Computed values

At the DFT-r2SCAN level, Ag2NiMn2S6 [C2/m] shows a largest spin magnetic moment in an atom-centered sphere of 2.99 μ_B.